First-principles data

We ran GFN1-xTB (tight binding) on GeSi8C (R3m) (-4.5% uniaxial strain along [11-20]) (remark: doubtful: this method may have relaxed the cell to another structure than the given one) and found that its DOS near EF (about ±0.2 eV) is 0.104 states/eV per atom, its elastic strain energy is -4.565 meV atom⁻¹ and its axial stress under uniaxial loading (tensile positive) is -3.512 GPa. We ran LAK on TiNbMoCu (#47) (+1.5% (001) biaxial strain) and found that its DOS near EF (about ±0.4 eV) is 0.833 states/eV per atom.